Simulation summary

- monoclinic GaAg2Au2 (C2/c): hybrid DFT (HSE06) volume 17.3 Å³ per atom
- monoclinic Ti4C3As (C2/m): DFT (r2SCAN) volume 11.8 Å³ per atom